gaseous PtCp(OH), name: (cyclopentadienyl)(hydroxo)platinum / ωB97X-D3(BJ) / Hirshfeld charge on the Pt atom: 0.26 e / Hirshfeld charge on the cyclopentadienyl ligand: 0.00 e / Hirshfeld charge on the hydroxo ligand: -0.26 e
gaseous PtCl2(CO)2⁺, doublet, cation of: dicarbonyldichloroplatinum / ωB97X-D3(BJ) / Hirshfeld charge on the Pt atom: 0.51 e / Hirshfeld charge on each Cl atom: -0.01 e / Hirshfeld charge on each carbonyl ligand: 0.26 e / Hirshfeld spin population on the Pt atom: 0.44 / Hirshfeld spin population on each Cl atom: 0.29 / Hirshfeld spin population on each carbonyl ligand: -0.01